## titanium tantalum nitride (TiTaN2) (P-3m1), (10-10) surface plane, t_film = 12.7 Å
GGA-PBE results
surface energy: 1.87 J/m²

## intermetallic Li2Mg(100) (Cmcm), t_film = 9.8 Å
PBE+D3(BJ) results
remark: doubtful: it includes the strain energy of another functional's geometry
surface energy: 0.79 J/m²

## InAlSb2 (P3m1), (11-20) surface, 4.5 Å film
MACE-MPA-0 (machine-learned potential) results
surface energy: 0.36 J/m²

## orthorhombic magnesium silicon nitride(100), t_film = 10.6 Å
PET-OMAD-S (machine-learned potential) results
surface energy: 1.97 J/m²

## GeSi3C(010) (Cm), t_film = 3.5 Å
GGA-PBE results
remark: doubtful: it includes the strain energy of another functional's geometry
surface energy: 0.94 J/m²

## ZnCd2S2Se(010) (Imm2), t_film = 4.1 Å
PET-OMat-S (machine-learned potential) results
surface energy: 0.26 J/m²

## strontium aluminum silicide (SrAl2Si2) (P-3m1), (11-20) surface plane, t_film = 8.4 Å
r2SCAN meta-GGA results
remark: doubtful: it includes the strain energy of another functional's geometry
surface energy: 0.86 J/m²

## BZO (BaZrO3) (I4/mcm), (100) surface plane, t_film = 11.9 Å
MACE-MPA-0+D3(BJ) (machine-learned potential) results
surface energy: 1.35 J/m²

## lanthanum yttrium lutetium oxide (LaY2LuO6) (P3m1), (11-20) surface plane, t_film = 3.7 Å
GGA-PBEsol results
surface energy: 1.13 J/m²

## TiNbO4 (I-4m2), (100) surface, 3.9 Å film
r²SCAN+rVV10 results
remark: doubtful: it includes the strain energy of another functional's geometry
surface energy: 0.85 J/m²

## ordered CdSe0.5Te0.5(11-20) (P3m1), t_film = 4.5 Å
MS2 results
remark: doubtful: it includes the strain energy of another functional's geometry
surface energy: 0.22 J/m²

## half-Heusler YAuSn (F-43m), (110) surface, 4.7 Å film
GGA-PBE results
remark: doubtful: it includes the strain energy of another functional's geometry
surface energy: 1.10 J/m²

## L11 NiCu (R-3m), (11-20) surface, 7.5 Å film
PET-OMat-S (machine-learned potential) results
surface energy: 2.15 J/m²

## AlIn5As6 (Cm), (010) surface, 6.4 Å film
GGA-PBE results
remark: doubtful: it includes the strain energy of another functional's geometry
surface energy: 0.52 J/m²

## ordered PbSe0.5Te0.5(001) (P-1), t_film = 14.5 Å
DFT-LDA results
remark: doubtful: it includes the strain energy of another functional's geometry
surface energy: 0.54 J/m²

## bronze-phase titania(110), t_film = 10.7 Å
Buckingham (force field) results
surface energy: 1.15 J/m²
measured: TiO2 (rutile, P42/mnm): mean surface energy 2.2 J/m² (calorimetry)